Calculated properties

BaRhSi2 (space group R-3m, no. 166); GGA-PBEsol; second-order elastic constant C13: 45.97 GPa; second-order elastic constant C33: 115.9 GPa; second-order elastic constant C44: 43.20 GPa; unscreened plasma energy averaged over polarisation directions: 4.463 eV; basal-plane Drude plasma energy ħω_p: 5.016 eV; unscreened plasma frequency along c: 3.068 eV
C40 VSi2 (space group P6222), -1% biaxial strain in the (11-20) plane; r²SCAN; lattice parameter c: 6.258 angstrom; theoretical density: 4.826 g/cm³; mean nearest-neighbour (NN) spacing: 2.451 angstrom; minimum distance from Si to its nearest neighbors: 2.441 angstrom; maximum distance from Si to its first-shell neighbors: 2.651 angstrom; perpendicular strain ε⊥ along the (11-20) normal: 0.335 %; vs expt.: unstrained VSi2 (P6222): a = 4.571, c = 6.372 Å, density = 4.627 g/cm³ (X-ray)
ZrAgGa (space group C2/m, no. 12); SevenNet-0 (machine-learned potential) (remark: without LO-TO splitting); highest-frequency Γ mode without LO–TO splitting: 238 1/cm
Ba2CuPtGe6 (space group Amm2, no. 38); r²SCAN; theoretical density: 7.502 g/cm³; mean nearest-neighbour (NN) spacing: 2.710 angstrom; cell length a: 6.482 angstrom; unit cell dimension b: 6.473 angstrom; lattice parameter c: 10.22 angstrom; average Pt-site bond length (5 nearest neighbors): 2.537 angstrom
ScRhNiIn (space group Imm2, no. 44); r²SCAN; theoretical density: 8.420 g/cm³; mean nearest-neighbour (NN) spacing: 2.741 angstrom; mean separation ⟨d⟩ between scandium and its 8 closest neighbors: 2.741 angstrom
Sr2Bi2O7 (space group Imma, no. 74), -0.5% biaxial strain in the (010) plane; GGA-PBEsol; calculated VBM–CBM gap: 0.36 eV
Nb2Ru (space group I4/mmm, no. 139); GGA-PBEsol; average DOS within approximately ±0.2 eV of the Fermi level: 0.927 states/eV per atom; Fermi velocity averaged over the Fermi surface: 4.092 10⁵ m/s; Hill shear modulus: 60.47 GPa; VRH Young's modulus: 166.9 GPa; second-order elastic constant C11: 299.8 GPa; second-order elastic constant C12: 244.7 GPa
NiTeSe4 (space group P-1, no. 2); HISS+SOC; calculated VBM–CBM gap: 0.00 eV